First-principles data

gaseous NbOBr3 | PBE0-D3(BJ) | Nb-O bond length (central atom to ligand): 1.668 Å | Nb-Br bond length (central atom to ligand): 2.422 Å | intrinsic atomic orbital charge on the central Nb: 1.28 e | QTAIM atomic charge q(Nb) at the central atom: 2.30 e